Computed values

[DFT-r2SCAN] rhombohedral MgSc₂HfS₆ [R3]: electron polaron mass = 1.9 m_e, hole polaron mass = 0.89 m_e